First-principles data

tetragonal Fe2B (I4/mcm), neutral B vacancy, 24-atom cell by r²SCAN -> average outward displacement of the defect's nearest neighbors -0.015 Å, maximum host-atom displacement Δr_max 0.089 Å
Mn3Ta3Sb2 (#25), neutral antisite tantalum on the antimony sublattice (site 1 of 2), 32-atom cell by GGA-PBE -> average outward displacement of the defect's nearest neighbors -0.054 Å, maximum host-atom displacement Δr_max 0.150 Å
ZrHfO4 (#7), neutral antisite hafnium on the zirconium sublattice, 24-atom cell by GGA-PBEsol -> average outward displacement of the defect's nearest neighbors -0.015 Å, maximum host-atom displacement Δr_max 0.020 Å
SnGeSi2O8 (#47), neutral missing oxygen atom (next to 1 O, 2 Si and 1 Sn), 36-atom cell by GGA-PBEsol -> average outward displacement of the defect's nearest neighbors -0.208 Å, maximum host-atom displacement Δr_max 0.831 Å
Al2PAs (P3m1), neutral Al vacancy (next to 1 As and 3 P), 36-atom cell by GGA-PBE -> average outward displacement of the defect's nearest neighbors -0.042 Å, maximum host-atom displacement Δr_max 0.229 Å
HfGe2N4 (#160), neutral antisite germanium on the hafnium sublattice (6-fold site), 28-atom cell by GGA-PBEsol -> average outward displacement of the defect's nearest neighbors -0.114 Å, maximum host-atom displacement Δr_max 0.124 Å
Cd2SeTe (#160), neutral missing cadmium atom (next to 1 Se and 3 Te), 28-atom cell by GGA-PBEsol -> average outward displacement of the defect's nearest neighbors -0.364 Å, maximum host-atom displacement Δr_max 0.412 Å
Zn3Cd2S5 (#8), neutral missing zinc atom (site 2 of 3), 30-atom cell by GGA-PBE -> average outward displacement of the defect's nearest neighbors 0.061 Å, maximum host-atom displacement Δr_max 0.108 Å
ZrOs (#221), neutral missing zirconium atom, 32-atom cell by GGA-PBE -> average outward displacement of the defect's nearest neighbors 0.045 Å, maximum host-atom displacement Δr_max 0.099 Å
β-InSe, neutral missing indium atom, 32-atom cell by r2SCAN+D3(BJ) -> average outward displacement of the defect's nearest neighbors -0.737 Å, maximum host-atom displacement Δr_max 1.346 Å
ZrHfN2 (#187), neutral missing nitrogen atom, 36-atom cell by GGA-PBEsol -> average outward displacement of the defect's nearest neighbors 0.035 Å, maximum host-atom displacement Δr_max 0.087 Å
ZrN (#194), neutral missing zirconium atom, 36-atom cell by GGA-PBEsol -> average outward displacement of the defect's nearest neighbors 0.104 Å, maximum host-atom displacement Δr_max 0.107 Å
Li2FeCl4 (Cmmm), neutral Cl-on-Li antisite, 28-atom cell by GGA-PBEsol -> average outward displacement of the defect's nearest neighbors 0.053 Å, maximum host-atom displacement Δr_max 3.705 Å
PtCdF6 (#148), neutral missing cadmium atom, 32-atom cell by GGA-PBEsol -> average outward displacement of the defect's nearest neighbors 0.074 Å, maximum host-atom displacement Δr_max 0.084 Å
NbZr3C4 (#166), neutral antisite zirconium on the niobium sublattice, 32-atom cell by GGA-PBE -> average outward displacement of the defect's nearest neighbors 0.043 Å, maximum host-atom displacement Δr_max 0.043 Å
SnCd2S3 (#164), neutral antisite cadmium on the tin sublattice, 24-atom cell by r²SCAN -> average outward displacement of the defect's nearest neighbors -0.082 Å, maximum host-atom displacement Δr_max 0.082 Å
Ge3Si3C (#8), neutral missing silicon atom (site 6 of 6), 28-atom cell by GGA-PBEsol -> average outward displacement of the defect's nearest neighbors -0.377 Å, maximum host-atom displacement Δr_max 0.664 Å
InSc5N6 (#164), neutral missing scandium atom (site 3 of 3), 48-atom cell by r²SCAN -> average outward displacement of the defect's nearest neighbors 0.125 Å, maximum host-atom displacement Δr_max 0.125 Å
Sc3ThAs4 (#221), neutral missing thorium atom, 32-atom cell by r²SCAN -> average outward displacement of the defect's nearest neighbors -0.094 Å, maximum host-atom displacement Δr_max 0.094 Å
Sn2Ge5Si (#156), neutral antisite germanium on the silicon sublattice, 32-atom cell by GGA-PBEsol -> average outward displacement of the defect's nearest neighbors 0.031 Å, maximum host-atom displacement Δr_max 0.040 Å
GeSi5N8 (Pm), neutral Si vacancy (site 4 of 5), 28-atom cell by GGA-PBEsol -> average outward displacement of the defect's nearest neighbors 0.116 Å, maximum host-atom displacement Δr_max 0.170 Å
2H-WSe2, neutral missing selenium atom, under +0.8% of biaxial strain in the (0001) plane, 24-atom cell by PBE+D3(BJ) -> average outward displacement of the defect's nearest neighbors -0.078 Å, maximum host-atom displacement Δr_max 0.096 Å
TiVNb2N4 (#164), neutral antisite niobium on the vanadium sublattice, 32-atom cell by GGA-PBEsol -> average outward displacement of the defect's nearest neighbors 0.056 Å, maximum host-atom displacement Δr_max 0.060 Å
Si3CGe2 (#8), neutral missing silicon atom (site 3 of 6), 36-atom cell by GGA-PBE -> average outward displacement of the defect's nearest neighbors -0.369 Å, maximum host-atom displacement Δr_max 0.509 Å
NbTaCN (#156), neutral missing nitrogen atom (next to 6 Nb), 32-atom cell by GGA-PBEsol -> average outward displacement of the defect's nearest neighbors -0.021 Å, maximum host-atom displacement Δr_max 0.037 Å
MoNbAs2 (#164), neutral antisite arsenic on the niobium sublattice (site 1 of 2), 32-atom cell by GGA-PBEsol -> average outward displacement of the defect's nearest neighbors 0.044 Å, maximum host-atom displacement Δr_max 0.307 Å
NbMoS2Se2 (#187), neutral antisite selenium on the sulfur sublattice, 24-atom cell by PBE+D3(BJ) -> average outward displacement of the defect's nearest neighbors 0.028 Å, maximum host-atom displacement Δr_max 0.028 Å
ZnCd5S6 (#156), neutral missing sulfur atom (site 4 of 6), 48-atom cell by r²SCAN -> average outward displacement of the defect's nearest neighbors -0.032 Å, maximum host-atom displacement Δr_max 0.814 Å
GeSi11 (#25), neutral missing silicon atom (site 3 of 7), 24-atom cell by GGA-PBE -> average outward displacement of the defect's nearest neighbors -0.205 Å, maximum host-atom displacement Δr_max 0.335 Å
GaInTe2 (#166), neutral missing gallium atom, 28-atom cell by LDA -> average outward displacement of the defect's nearest neighbors -0.029 Å, maximum host-atom displacement Δr_max 0.104 Å
Ge5SiN8 (#216), neutral missing nitrogen atom (next to 3 Ge and 1 Si), 28-atom cell by GGA-PBEsol -> average outward displacement of the defect's nearest neighbors 0.018 Å, maximum host-atom displacement Δr_max 0.070 Å
γ-Mg2SiO4, neutral missing silicon atom, 28-atom cell by GGA-PBE -> average outward displacement of the defect's nearest neighbors 0.677 Å, maximum host-atom displacement Δr_max 0.716 Å